DFT results

formula; system; functional; remark; result
amorphous gallium-zinc oxide (5:1 Ga:Zn); Ga atom (bonded to 5 O at 1.85 to 1.99 Å) (the lower in coupling of 2 such), pristine structure from quench run 6; DFT (r2SCAN); "such values missed their lab check; a learned potential made the glass"; "C_Q (e²qQ/h) of ⁷¹Ga 7.6 MHz; asymmetry parameter η of the electric field gradient tensor 0.33"
amorphous indium-gallium oxide (1:2 In:Ga); "Ga atom (bonded to 4 O; 2.79 Å from the defect) at an O vacancy (charge 0; the missing O was bonded to 3 Ga; nearest metals Ga at 1.5 Å, In at 2.2 Å, Ga at 2.8 Å, Ga at 2.9 Å and Ga at 3.4 Å)"; DFT (r2SCAN); "such values missed their lab check; a learned potential made the glass"; "C_Q (e²qQ/h) of ⁷¹Ga 13.2 MHz; asymmetry parameter η of the electric field gradient tensor 0.49"
amorphous indium gallium zinc oxide with an atomic ratio of In:Ga:Zn = 1:4:1; "Ga atom (bonded to 4 O; 3.18 Å from the defect) at an O vacancy (charge 0; the missing O was bonded to 2 Ga and 1 Zn; nearest metals Zn at 1.3 Å, Ga at 1.5 Å, Ga at 2.9 Å, Ga at 3.2 Å and Ga at 3.3 Å)"; LAK on r²SCAN geometries; "such values missed their lab check; a learned potential made the glass"; C_Q (e²qQ/h) of ⁷¹Ga 11.0 MHz
a-Ga2O3; "Ga atom (bonded to 5 O; 3.16 Å from the defect) at interstitial H (charge -1; as H on metal; nearest metals Ga at 1.6 Å, Ga at 2.8 Å, Ga at 2.9 Å, Ga at 3.0 Å and Ga at 3.2 Å)"; LAK on r²SCAN geometries; "such values missed their lab check; a learned potential made the glass; usually not the lowest form at this charge"; C_Q (e²qQ/h) of ⁷¹Ga -6.3 MHz
amorphous indium-gallium oxide (1:5 In:Ga); "Ga atom (bonded to 4 O; 2.55 Å from the defect) at interstitial H (charge +1; as a hydroxyl; nearest metals Ga at 2.3 Å, Ga at 2.5 Å, Ga at 2.6 Å, Ga at 2.7 Å and Ga at 2.9 Å)"; DFT (r2SCAN); "such values missed their lab check; a learned potential made the glass"; "C_Q (e²qQ/h) of ⁷¹Ga 8.3 MHz; asymmetry parameter η of the electric field gradient tensor 0.65"
amorphous gallium-zinc oxide (2:1 Ga:Zn); "Ga atom (bonded to 4 O; 2.65 Å from the defect) at an O vacancy with one H 2.2 Å away (charge -1; as H on metal; the missing O was bonded to 2 Ga and 1 Zn; the metals nearest to the vacant site are Ga at 1.2 Å, Zn at 1.9 Å, Ga at 2.4 Å, Ga at 2.7 Å and Zn at 3.1 Å)"; HSE06 on r²SCAN geometries; "such values missed their lab check; a learned potential made the glass; metals trap two of the electrons"; C_Q (e²qQ/h) of ⁷¹Ga 19.7 MHz
amorphous indium-gallium oxide (1:1 In:Ga); Ga atom (bonded to 4 O at 1.82 to 1.95 Å), pristine structure from quench run 5; HSE06 on r²SCAN geometries; "such values missed their lab check; a learned potential made the glass"; C_Q (e²qQ/h) of ⁷¹Ga 26.0 MHz
amorphous gallium-zinc oxide (1:1 Ga:Zn); "Ga atom (with a share of the trapped electrons; neighbours O at 1.96, 1.97 and 1.97 Å; nearest metal Zn at 2.41 Å; 2.56 Å from the defect) at interstitial H (charge -1; as a hydroxyl; nearest metals Zn at 2.4 Å, Ga at 2.5 Å, Ga at 2.6 Å, Zn at 2.7 Å and Ga at 3.0 Å)"; DFT (r2SCAN); "such values missed their lab check; a learned potential made the glass; metals trap two of the electrons; includes a lasting rearrangement of the glass"; "C_Q (e²qQ/h) of ⁷¹Ga 35.7 MHz; asymmetry parameter η of the electric field gradient tensor 0.54"
amorphous In-Ga oxide (In:Ga = 2:1); Ga atom (bonded to 4 O at 1.88 to 1.93 Å), defect-free, quenched sample 8; DFT (r2SCAN); "such values missed their lab check; a learned potential made the glass"; "C_Q (e²qQ/h) of ⁷¹Ga -17.5 MHz; asymmetry parameter η of the electric field gradient tensor 0.74"
amorphous indium gallium zinc oxide with an atomic ratio of In:Ga:Zn = 2:3:1; "Ga atom (bonded to 4 O; to 5 O without the defect; 3.93 Å from the defect) at interstitial H (charge -1; as a hydroxyl; nearest metals In at 2.6 Å, In at 2.7 Å, In at 2.7 Å, In at 2.8 Å and In at 2.9 Å)"; DFT (r2SCAN); "such values missed their lab check; a learned potential made the glass; it may ionize in a larger cell; metals trap two of the electrons, and in HSE06 such forms are almost never as stable as charge +1; includes a lasting rearrangement of the glass"; "C_Q (e²qQ/h) of ⁷¹Ga 25.5 MHz; asymmetry parameter η of the electric field gradient tensor 0.35"